Relaxed structures from a DFT study of N on S's site in WS2 (P63/mmc); 2H polytype, at the measured lattice

They can include metastable forms, forms that only their symmetry keeps from distorting, and reference structures, such as a clean host or a free molecule. Many lattices were held, and may come from another functional. Learned potentials proposed many of the starting structures, and made any amorphous part.

A supercell with the defect (1 N, 47 S and 24 W atoms, net moment 1 μB), relaxed in r2SCAN:
72
Lattice="-9.459 5.4612 0 -9.459 -5.4612 0 3.153 0 12.323" pbc="T T T"
S -3.152 -1.825 1.37
S -7.885 -4.557 1.541
S -12.611 -1.82 1.539
S -9.457 -1.825 1.547
S -6.301 -1.821 1.536
S -14.183 0.908 1.535
S -11.038 0.908 1.535
S -7.879 0.904 1.541
S -4.731 0.9 1.536
S -1.574 0.9 1.536
S -9.462 3.64 1.536
S -6.306 3.636 1.547
W -9.461 -3.652 3.104
W -6.304 -3.647 3.096
W -4.649 -0.962 3.064
W -1.653 -0.962 3.064
W -14.183 -0.91 3.101
W -11.038 -0.91 3.102
W -7.875 -0.918 3.104
W -9.458 1.815 3.097
W -6.3 1.81 3.104
W -3.151 1.814 3.094
W -12.61 1.904 3.06
W -7.887 4.544 3.104
N -3.152 -1.826 4.089
S -6.255 -1.822 4.648
S -14.16 0.948 4.647
S -11.063 0.948 4.647
S -4.706 0.861 4.648
S -1.599 0.861 4.648
S -9.508 3.64 4.648
S -7.884 -4.555 4.662
S -12.612 -1.824 4.661
S -9.46 -1.824 4.665
S -7.88 0.905 4.662
S -6.304 3.638 4.665
S -9.465 -3.635 7.667
S -6.309 -3.634 7.667
S -14.192 -0.903 7.667
S -11.04 -0.904 7.667
S -7.885 -0.906 7.666
S -4.729 -0.907 7.666
S -1.586 -0.908 7.666
S -12.617 1.831 7.666
S -9.465 1.827 7.665
S -6.308 1.825 7.666
S -3.158 1.825 7.667
S -7.888 4.556 7.666
W -7.887 -4.544 9.229
W -12.617 -1.814 9.231
W -9.464 -1.814 9.231
W -6.309 -1.814 9.231
W -3.159 -1.814 9.235
W -14.193 0.918 9.231
W -11.043 0.917 9.229
W -7.887 0.916 9.228
W -4.734 0.915 9.231
W -1.583 0.916 9.23
W -9.466 3.647 9.23
W -6.31 3.647 9.229
S -9.463 -3.636 10.795
S -6.311 -3.636 10.795
S -14.193 -0.905 10.795
S -11.04 -0.904 10.795
S -7.886 -0.904 10.795
S -4.735 -0.905 10.798
S -1.582 -0.903 10.795
S -12.616 1.824 10.798
S -9.463 1.822 10.791
S -6.311 1.825 10.795
S -3.157 1.826 10.796
S -7.885 4.557 10.792

A supercell with the defect (1 N, 47 S and 24 W atoms, net moment 1 μB), relaxed in HSE06:
72
Lattice="-9.459 5.4612 0 -9.459 -5.4612 0 3.153 0 12.323" pbc="T T T"
S -3.152 -1.825 1.384
S -6.3 -1.822 1.55
S -14.184 0.909 1.548
S -11.038 0.909 1.548
S -4.729 0.899 1.549
S -1.575 0.899 1.549
S -9.463 3.639 1.55
S -7.887 -4.557 1.553
S -12.611 -1.818 1.551
S -9.457 -1.825 1.56
S -7.877 0.904 1.553
S -6.306 3.636 1.56
W -9.462 -3.652 3.104
W -6.306 -3.647 3.097
W -4.648 -0.963 3.067
W -1.654 -0.962 3.066
W -14.183 -0.909 3.102
W -11.038 -0.909 3.102
W -7.874 -0.917 3.105
W -9.456 1.814 3.098
W -6.3 1.81 3.104
W -3.151 1.816 3.095
W -12.61 1.905 3.062
W -7.888 4.544 3.104
N -3.152 -1.826 4.078
S -6.257 -1.823 4.637
S -14.161 0.946 4.635
S -11.061 0.946 4.636
S -4.705 0.864 4.636
S -1.599 0.864 4.637
S -9.506 3.639 4.637
S -7.885 -4.556 4.651
S -12.611 -1.822 4.65
S -9.459 -1.823 4.652
S -7.878 0.905 4.651
S -6.304 3.638 4.652
S -9.465 -3.635 7.678
S -6.309 -3.634 7.677
S -14.193 -0.904 7.678
S -11.04 -0.905 7.678
S -7.886 -0.906 7.677
S -4.73 -0.907 7.677
S -1.586 -0.908 7.677
S -12.618 1.83 7.677
S -9.465 1.826 7.676
S -6.308 1.825 7.677
S -3.158 1.824 7.678
S -7.888 4.555 7.677
W -7.887 -4.544 9.228
W -12.617 -1.815 9.23
W -9.464 -1.814 9.23
W -6.31 -1.814 9.23
W -3.159 -1.815 9.233
W -14.193 0.917 9.23
W -11.043 0.917 9.228
W -7.887 0.916 9.227
W -4.734 0.915 9.23
W -1.583 0.916 9.229
W -9.466 3.647 9.23
W -6.311 3.646 9.228
S -9.464 -3.636 10.782
S -6.311 -3.636 10.782
S -14.193 -0.906 10.782
S -11.04 -0.905 10.782
S -7.886 -0.904 10.782
S -4.735 -0.905 10.785
S -1.582 -0.904 10.782
S -12.617 1.824 10.785
S -9.464 1.822 10.779
S -6.311 1.825 10.782
S -3.157 1.825 10.783
S -7.885 4.557 10.779

A supercell with the defect (1 N, 47 S and 24 W atoms, net moment 1 μB), relaxed in PBEsol:
72
Lattice="-9.459 5.4612 0 -9.459 -5.4612 0 3.153 0 12.323" pbc="T T T"
S -3.151 -1.828 1.369
S -7.884 -4.56 1.54
S -12.61 -1.822 1.539
S -9.456 -1.828 1.546
S -6.3 -1.824 1.536
S -14.182 0.906 1.535
S -11.037 0.906 1.535
S -7.878 0.902 1.541
S -4.73 0.897 1.536
S -1.573 0.896 1.536
S -9.461 3.637 1.536
S -6.305 3.633 1.546
W -9.46 -3.654 3.104
W -6.303 -3.65 3.097
W -4.65 -0.964 3.066
W -1.65 -0.964 3.065
W -14.183 -0.913 3.101
W -11.036 -0.913 3.101
W -7.874 -0.921 3.105
W -9.456 1.812 3.098
W -6.3 1.807 3.105
W -3.15 1.811 3.094
W -12.609 1.9 3.061
W -7.885 4.541 3.104
N -3.151 -1.828 4.085
S -6.257 -1.823 4.648
S -14.159 0.942 4.647
S -11.061 0.941 4.648
S -4.707 0.861 4.648
S -1.596 0.861 4.648
S -9.504 3.639 4.649
S -7.882 -4.558 4.663
S -12.61 -1.827 4.662
S -9.459 -1.827 4.666
S -7.879 0.903 4.664
S -6.302 3.635 4.666
S -9.466 -3.633 7.665
S -6.309 -3.631 7.665
S -14.193 -0.901 7.665
S -11.041 -0.902 7.665
S -7.886 -0.903 7.664
S -4.731 -0.903 7.667
S -1.586 -0.904 7.667
S -12.618 1.833 7.667
S -9.467 1.83 7.664
S -6.309 1.828 7.664
S -3.159 1.827 7.665
S -7.889 4.558 7.665
W -7.888 -4.541 9.228
W -12.618 -1.812 9.229
W -9.465 -1.811 9.229
W -6.311 -1.811 9.23
W -3.16 -1.812 9.235
W -14.194 0.92 9.231
W -11.043 0.92 9.229
W -7.888 0.919 9.227
W -4.735 0.919 9.231
W -1.584 0.919 9.23
W -9.466 3.65 9.231
W -6.312 3.65 9.228
S -9.464 -3.633 10.794
S -6.312 -3.633 10.795
S -14.194 -0.903 10.795
S -11.041 -0.902 10.795
S -7.888 -0.901 10.794
S -4.736 -0.902 10.799
S -1.583 -0.901 10.797
S -12.617 1.826 10.798
S -9.464 1.825 10.793
S -6.312 1.828 10.795
S -3.158 1.829 10.796
S -7.886 4.56 10.793

A supercell with the defect (1 N, 47 S and 24 W atoms, net moment 1 μB), relaxed in RPBE:
72
Lattice="-9.459 5.4612 0 -9.459 -5.4612 0 3.153 0 12.323" pbc="T T T"
S -3.152 -1.828 1.362
S -7.885 -4.56 1.523
S -12.611 -1.822 1.522
S -9.457 -1.828 1.529
S -6.301 -1.825 1.519
S -14.183 0.905 1.518
S -11.037 0.905 1.518
S -7.878 0.901 1.524
S -4.73 0.897 1.519
S -1.574 0.897 1.519
S -9.461 3.636 1.52
S -6.306 3.633 1.529
W -9.461 -3.654 3.104
W -6.305 -3.65 3.097
W -4.653 -0.963 3.067
W -1.649 -0.963 3.067
W -14.184 -0.913 3.101
W -11.036 -0.913 3.101
W -7.874 -0.921 3.104
W -9.456 1.811 3.098
W -6.299 1.807 3.104
W -3.151 1.812 3.094
W -12.61 1.897 3.063
W -7.887 4.54 3.104
N -3.152 -1.828 4.11
S -7.884 -4.559 4.679
S -12.611 -1.826 4.677
S -9.459 -1.827 4.681
S -6.257 -1.824 4.666
S -14.161 0.942 4.664
S -11.061 0.942 4.665
S -7.879 0.902 4.679
S -4.706 0.861 4.665
S -1.597 0.861 4.665
S -9.505 3.638 4.666
S -6.303 3.635 4.682
S -9.465 -3.632 7.65
S -6.309 -3.631 7.649
S -14.193 -0.901 7.65
S -11.04 -0.902 7.65
S -7.886 -0.904 7.649
S -4.729 -0.904 7.647
S -1.587 -0.905 7.647
S -12.618 1.834 7.646
S -9.465 1.829 7.648
S -6.308 1.828 7.649
S -3.158 1.827 7.649
S -7.888 4.558 7.649
W -7.888 -4.541 9.229
W -12.618 -1.811 9.23
W -9.464 -1.811 9.231
W -6.309 -1.81 9.23
W -3.16 -1.811 9.233
W -14.193 0.921 9.23
W -11.043 0.92 9.228
W -7.888 0.919 9.227
W -4.734 0.918 9.23
W -1.583 0.919 9.229
W -6.311 3.65 9.229
W -9.467 3.65 9.229
S -9.464 -3.633 10.811
S -6.311 -3.633 10.812
S -14.193 -0.902 10.812
S -11.041 -0.901 10.812
S -7.886 -0.901 10.811
S -4.735 -0.902 10.814
S -1.583 -0.901 10.811
S -12.617 1.827 10.814
S -9.464 1.825 10.808
S -6.311 1.828 10.812
S -3.157 1.828 10.813
S -7.886 4.56 10.808
